Computed values

ZrAgIn (F-43m) by r²SCAN -> average volume per atom 23 Å^3/atom
orthorhombic K₄Br₃Cl (Imm2, #44) by PET-OMAD-S+D3(BJ) (machine-learned potential) -> highest zone-center phonon frequency of the computed cell 155.2 cm-1, mixing enthalpy with respect to P63/mmc KCl and P63/mmc KBr 3.020 meV atom⁻¹